Crystal & Space group & Case & Functional & Remark & Result & experimental value \\
\hline
Cl4 I2 Rb2 Te1 & I4/m & - & DFT (LDA) & - & bulk modulus K 24 GPa & - \\
As4 Ca3 Pd2 & C2/m & (110) facet, 8.1 Å slab & DFT (r2SCAN) & - & surface energy per unit area 0.78 J/m² & - \\
Ge1 Ir2 La1 Sn1 & P4/nmm & substitutional In impurity at the Ge site, 1/8 substitution & hybrid DFT (HSE06) & - & density of states within about 0.4 eV of the Fermi energy 0.453 states/eV per atom & - \\
Cd2 Te5 Zn3 & Cm & substitutional Al impurity at the Cd site (site 2 of 2), 1/6 substitution & r2SCAN+D3(BJ) & - & calculated max. energy gap near E$_F$ 1.504 eV; calculated occupied-unoccupied gap 0.000 eV & Cd0.4Zn0.6Te (alloy, zincblende, F-43m): optical gap 1.7 eV (film, direct, thermally evaporated, annealed at 400 C in Ar, UV-VIS-NIR spectroscopy) \\
Cd3SSeTe & Cc & (010) surface, 3.8 Å film & hybrid DFT (HSE06) & - & surface energy per unit area 0.21 J/m² & - \\
Co6 W7 & R$\bar{3}$m & (10$\bar{1}$1) facet, 12.2 Å slab & hybrid DFT (HSE06) & - & density of states within about 0.2 eV of the Fermi energy 0.564 states/eV per atom & - \\
As1 Au2 Bi1 Cs4 & Amm2 & substitutional Sn impurity at the Bi site, 1/4 substitution & LC-ωPBE & - & calculated max. energy gap near E$_F$ 5.344 eV; calculated occupied-unoccupied gap 5.344 eV; net spin magnetisation per cell 1 μB; maximum site-projected spin moment 0.265 μB & - \\
AuSn5Sb4 & I4/mmm & - & DFT-PBEsol & - & formation energy per atom -0.04 eV per atom & - \\
Sn2 Sr5 & C2/c & (001) facet, 12.6 Å slab & DFT-PBEsol & - & calculated bandgap 0.00 eV & - \\
N2 Ta1 Ti2 V1 & P4mm & - & AM05 & - & density of states within about 0.4 eV of the Fermi energy 0.539 states/eV per atom & - \\
Br2 Se2 Zr1 & P$\bar{1}$ & two-dimensional (2D) nanosheet, 2L & DFT (r2SCAN) & - & IP 6.04 eV & - \\
Ge3 Ir4 La2 Ti1 & C222 & substitutional Cu impurity at the Ir site (site 1 of 3), 1/12 substitution & TM & doubtful: it includes the strain energy of another functional's geometry & ΔE$_{sub}$ 1.13 eV & - \\
Ca6PtO8 & Fm-3m & - & r2SCAN-L & - & calculated max. energy gap near E$_F$ 2.034 eV; calculated occupied-unoccupied gap 2.034 eV & - \\
Ag1 Au1 C4 K2 & Pmmm & - & DFT-PBEsol & - & enthalpy of mixing ΔH$_{mix}$ from the P42/mmc end members KAgC$_2$ and KAuC$_2$ -0.526 meV/atom & - \\
Sc5In2Al & I4/mmm & neutral Sc vacancy (next to 2 Al, 4 In and 6 Sc), 32-atom cell & DFT-PBEsol & - & density of states within about 0.4 eV of the Fermi energy 1.166 states/eV per atom & - \\
Sc2Ta3C4 & C2/m & (001) surface, 20.6 Å film & HSE12 & doubtful: it includes the strain energy of another functional's geometry & surface energy per unit area 1.80 J/m² & - \\